HSE predicts that the (La_Hf–Al_Zr) defect complex in HfZrO₄ (hafnium zirconate) in Pc, No. 7 (polar orthorhombic phase, Hf and Zr in alternate (001) planes, charge -1, spin 1/2, about C1 symmetry, nucleus: Hf with 7 O at 2.05 to 2.20 Å, 3.27 Å from the atom with the most spin) (remark: this charge is never the stable one; the isotropic part lacks core polarization) has a hafnium-177 hyperfine interaction tensor eigenvalue closest to zero of -9.05 MHz, a ¹⁷⁷Hf HFC principal value Aii (second largest in magnitude) of -9.23 MHz and a ¹⁷⁷Hf principal hyperfine coupling constant (largest in magnitude) of -10.2 MHz.
HSE predicts that the point defect Irᵢ in monoclinic hafnium(IV) oxide (charge +2, spin 1/2, about Ci symmetry, nucleus: Hf with 7 O at 2.04 to 2.25 Å and 1 Ir at 2.58 Å, 2.58 Å from the atom with the most spin, mean of 2 alike) (remark: hardly checked against measurements for such a metal; the isotropic part lacks core polarization) has a hafnium-177 hyperfine interaction tensor eigenvalue closest to zero of -3.04 MHz, a ¹⁷⁷Hf HFC principal value Aii (second largest in magnitude) of -4.08 MHz and a ¹⁷⁷Hf principal hyperfine coupling constant (largest in magnitude) of -4.89 MHz.
HSE gives Y on Hf's site next to Y on Hf's site in HfSiO4 in I41/amd (charge 0, spin 1, about C2h symmetry, nucleus: Hf with 8 O at 2.10 to 2.30 Å, 4.14 Å from the atom with the most spin, mean of 2 alike) (remark: the isotropic part lacks core polarization) a hafnium-177 hyperfine interaction tensor eigenvalue closest to zero of -1.01 MHz, a ¹⁷⁷Hf HFC principal value Aii (second largest in magnitude) of -1.31 MHz and a ¹⁷⁷Hf principal hyperfine coupling constant (largest in magnitude) of -1.40 MHz.
HSE gives C on O's site next to Hf on Al's site in α-Al2O3 in R-3c (charge 0, spin 1/2, about C1 symmetry, nucleus: Hf with 5 O at 1.99 to 2.15 Å and 1 C at 2.05 Å, part of the defect, 2.05 Å from the atom with the most spin) (remark: the isotropic part lacks core polarization) a hafnium-177 hyperfine interaction tensor eigenvalue closest to zero of 194 MHz, a ¹⁷⁷Hf HFC principal value Aii (second largest in magnitude) of 195 MHz and a ¹⁷⁷Hf principal hyperfine coupling constant (largest in magnitude) of 255 MHz.